{"formula": "Ag2CdSiSe3S", "sg": "P1", "xc": "r2SCAN", "remark": "the crystal is unstable", "ΔE for loss of solid elemental Se [eV per Se atom]": 0.37}
{"formula": "KTlSe3", "sg": "Cmc21", "xc": "r2SCAN", "remark": "the crystal is unstable", "ΔE for loss of solid elemental Se [eV per Se atom]": -0.08}